Calculated properties

| crystal | space group | case | functional | net spin on all the N atoms [electrons] | net spin on all the Si atoms [electrons] | net spin on all the Y atoms [electrons] |
|---|---|---|---|---|---|---|
| beta-Si<sub>3</sub>N<sub>4</sub> | #176 | yttrium dopant on a silicon site, charge state +1, S = 1, approximately Cs symmetry | DD-PBE0 on HSE06 geometries | 2.00 | 0.00 | 0.00 |